{"formula": "hafnia (HfO2)", "sg": "Pca21", "case": "Mg–Ti defect pair (MgHf–TiHf)", "xc": "HSE", "binding energy of the complex for (Mg_Hf-Ti_Hf)[2−] from Mg_Hf[2−] + Ti_Hf[0] (positive if bound) [eV]": 0.25, "binding energy of the complex for (Mg_Hf-Ti_Hf)[3−] from Mg_Hf[2−] + Ti_Hf[−] (positive if bound) [eV]": -0.23}